H–Si(111) (one Si–H bond per top-layer atom), surface Si atom (bonded to H and 3 Si; 0.8 Å below the adsorbate-free surface's top heavy atom) beside reacted Br2 (split into 2 × Br (on Si)), areal coverage of 0.87 per square nanometer; HSE06 ΔSCF on r2SCAN+rVV10 geometries (remark: its lab check passed, but had no case like this; other products may be lower); core-level Si 2p3/2 binding energy (from the vacuum level of the adsorbate-free surface, calibrated to one measured line) 104.05 eV; core-level Si 2p3/2 binding-energy shift (relative to the substrate's own line) -0.01 eV